Simulation summary

r²SCAN+rVV10 gives AlSiSe (space group R-3m) an E(VB) − E(VB−1) of 0.09 eV.